First-principles data

| crystal | case | method | remark | result |
|---|---|---|---|---|
| H-covered Si(001)-2×1, strained by −3.0% in its plane | reaction SiH4(g) + H* → SiH3* + H2(g) (exchange with a surface group; the molecule's Si atom gives one of its own H atoms to the leaving group, and takes the surface's) at a surface Si atom, surface cell area 2.22 nm² | rev-vdW-DF2//r²SCAN+rVV10 | not checked against measurements | E_ads before reaction (negative = bound) -0.14 eV; reaction energy from separated reactants to separated products -0.20 eV; reaction energy excluding product desorption (separated reactants to adsorbed products) -0.24 eV; desorption energy of the gas-phase product 0.05 eV |
| α-quartz SiO₂(0001) with a surface F density of 9.7 nm⁻² | etch step (*O)SiF3 + CF2(g) → SiF3-CF2-*O (CF2 inserting into the Si-O back bond; once the site has reacted with 1 HF), 1.44 nm² supercell | HSE06-D3(BJ)//r²SCAN+rVV10 with a CCSD(T) cluster correction | not checked against measurements | adsorption energy E_ads before reaction (negative = exothermic) -0.18 eV; ΔE_rxn from isolated reactants to product -0.19 eV |